First-principles data

When the reaction O-H* + O-SiH3* → (O)2SiH2* + H2 (later ligand exchange; following O-H* + SiH3(NiPr2) → O-SiH3* + HNiPr2; the grafted Si is bonded to two O of the surface) on hydroxylated HfO2(-111) of the monoclinic phase, with 2.3 terminal and 2.3 bridging OH groups per nm² (computational cell spanning 1.31 nm^2) is calculated with r2SCAN+rVV10 (remark: the saddle covers only a later part of the step), the Δμz per cell at the TS relative to the surface before reaction (z along the outward normal) is 0.02 e Å. When the reaction Si* + CH3SH(g) → Si(SCH3)* + H* (on O) at a top Si atom (originally bonded to 4 O) on amorphous SiO2 with 1.4 free OH groups per square nanometre (in-plane supercell area: 1.45 nm2) is calculated with ωB97M-V//r2SCAN+rVV10 (remark: not checked against measurements; a state may be metastable; another Si also takes a fifth neighbour, which the equation doesn't show; one patch of a glass that a learned potential made; the site is in a strained three-membered ring; the surface is metastable, as it has a lower form), the reaction energy for uptake of the ligand is -1.27 eV.